Simulation summary

CaHgB4O8 [P-1] by r²SCAN => formation energy per atom -2.42 eV atom⁻¹
BaCu2 [P6/mmm] by linear response in r2SCAN => electron-phonon mass enhancement parameter λ at the r2SCAN level 0.24